Simulation summary

Within r2SCAN+rVV10, BaSi2Se5 (space group Pnma) is found to have a theoretical Kane energy parameter of the lowest vertical band-to-band transition of 0.00 eV.